DFT results

| formula | symmetry | method | remark | formation energy [eV per atom] |
|---|---|---|---|---|
| SbAs3Se6 | P2_1/m, monoclinic | r²SCAN+rVV10 | doubtful: it includes the strain energy of another functional's geometry | -0.1 |
| Bi2La2O4I3Br | I4mm, tetragonal | rev-vdW-DF2 | - | -2.2 |
| AlIn5Sb6 | Pm, monoclinic | DFT (r2SCAN) | - | -0.2 |
| Al3Ru6Y2B | P-6m2, hexagonal | DFT (PBEsol) | - | -0.3 |